Simulation summary

| formula | symmetry | method | result |
|---|---|---|---|
| NdMgRh4 | F-43m, cubic | r2SCAN | V/N 17.2 Å³/atom |
| NaPt6Zn5 | I4/mmm, tetragonal | r2SCAN | bulk modulus K 164 GPa |